DFT (PBEsol) run on SnGa5Fe10 (space group Immm) (remark: doubtful: the cell and its end members may not have kept one structure) finished: energy of mixing from Fe5Ga3 and Fe5Sn3 in the Cmmm structure = 22.31 meV/atom
r2SCAN meta-GGA run on Fe10GaSn5 (space group Immm) (remark: doubtful: it includes the strain energy of another functional's geometry) finished: energy of mixing from Fe5Ga3 and Fe5Sn3 in the Cmmm structure = -9.553 meV/atom